A recoil event initiated on the silicon sublattice of SiO2 (low-quartz structure, struck atom bound to 4 O, 0 K box of 180 atoms, launched ca. 3° off the [11-20] direction and 56° off a direct hit on a bonded atom, Si lying 4.9 Å ahead at a lateral offset of 0.3 Å) was studied in r²SCAN molecular dynamics (remark: this method missed its lab check in oxides; from the kinematics of one head-on collision with a free atom), where its minimum hydrogen ion kinetic energy to reach the recoil threshold for any stable defect equals 256 eV, its minimum helium ion kinetic energy to reach the recoil threshold for any stable defect equals 78.3 eV, its minimum boron ion kinetic energy to reach the recoil threshold for any stable defect equals 42.6 eV, its minimum fluorine ion kinetic energy to reach the recoil threshold for any stable defect equals 35.5 eV, its minimum argon ion kinetic energy to reach the recoil threshold for any stable defect equals 35.3 eV and its minimum arsenic ion kinetic energy to reach the recoil threshold for any stable defect equals 43.1 eV.

A Cl atom (in Cl5Si2; bonded to Si; Cl-Si 2.08 Å) of reacted Si2Cl6 (split into Cl5Si2 (on Cu) and Cl (on Cu)) on bare Cu(100) (coverage 0.99 per nm²) was studied in RPBE ΔSCF on r²SCAN+rVV10 geometries (remark: its lab check passed, but had no case like this; other products may be lower), where its BE(Cl 2p3/2) relative to the Fermi edge with single-line experimental calibration equals 199.76 eV.

Within LAK on r²SCAN geometries, an O atom (bonded to 4 Zn; 2.95 Å from the defect) at an O vacancy holding one H (charge +1; as H on metal; the missing O was bonded to 1 In and 2 Zn; nearest metals Zn at 1.8 Å, In at 2.0 Å, Zn at 2.6 Å, Zn at 3.4 Å and Zn at 3.4 Å) in non-crystalline In–Ga–Zn oxide with [In]:[Ga]:[Zn] = 2:1:3 (remark: such values missed their lab check; a learned potential made the glass; the sign means little, as η is near 1) is found to have a ¹⁷O NMR quadrupolar coupling parameter C_Q of 0.90 MHz.

Within rev-vdW-DF2, the band of the rock of CH3 bonded to two Zn (mixed with the motion of the slab's own bonds; the lower in wavenumber of 2 such; one mode per cell) at the reacting site after the step AlMe2* → AlMe* + Me* (earlier: AlMe3 monomer dissociates at its bond to Me) on pristine amorphous InGaZnO4 (cell covering 1.2 square nanometres) (remark: such values missed their lab check in r2SCAN+rVV10; one small patch, and a learned potential made the glass; the product may have lower forms) is found to have a harmonic normal-mode frequency of 592 cm^-1.

Within r2SCAN, an O atom (bonded to 2 In and 1 Ga at 1.81 to 2.22 Å) in non-crystalline In–Ga–Zn oxide with [In]:[Ga]:[Zn] = 1:4:1 (pristine structure from quench run 3) (remark: such values missed their lab check; a learned potential made the glass) is found to have a ¹⁷O NMR quadrupolar coupling parameter C_Q of 4.38 MHz and a quadrupolar asymmetry parameter η_Q of 0.54.

Within rev-vdW-DF2//r²SCAN+rVV10, the reaction Hf* + 4 F* + 3 Ga(NMe2)3(g) → Hf vacancy + HfF(NMe2)3(g) + 3 GaF(NMe2)2(g) at a top Hf atom (originally bonded to 6 F) on amorphous HfOF2 model (simulation cell with a 1.39 nm² cross-section parallel to the surface) (remark: r2SCAN+rVV10 missed its lab check on which materials etch; one site of one small amorphous model) is found to have an energy of the overall reaction per atom removed of 3.48 eV.

Within LC-ωPBE-D3(BJ)/SMD//B3LYP-D4, H3O⁺-assisted acid hydrolysis of the Ge-Ge σ bond in GeH2(OH)-GeH3 in water (cluster model of germanium) (adduct-free direct pathway, 1 M etchant, 3 added explicit waters) (remark: this method missed its lab check; the change with temperature is unreliable; probably too high, as the hydronium must stay beside the bond; ωB97M-V's barriers for Ge and SiGe are far above those from measured etch rates) is found to have a log10(k_Eyring/s⁻¹) per bond at 80 °C with 1 mol/L etchant of -17.5 and a log10(k_Eyring/s⁻¹) per bond at 160 °C with 1 mol/L etchant of -13.6.

Within HSE06, Bi_Si-Ga_Si in diamond cubic Si (space group Fd-3m, no. 227) (ground-state configuration in each charge state) is found to have a formation energy change ΔE_form of the defect in charge state 0 for a -1.5% hydrostatic change in cell volume of 166 meV, a formation energy change ΔE_form of the defect in charge state 0 for a +1.5% hydrostatic change in cell volume of -163 meV, an E_f(ε) − E_f(0) for charge state q = 0, biaxial strain ε = -2% in the (001) plane, most favorable orientation of 274 meV, an E_f(ε) − E_f(0) for charge state q = 0, biaxial strain ε = +2% in the (001) plane, most favorable orientation of -278 meV, a change in defect formation energy at -1% strain under uniaxial stress along [110] for charge state 0, most favorable orientation of 62 meV and a change in defect formation energy at +1% strain under uniaxial stress along [110] for charge state 0, most favorable orientation of -66 meV.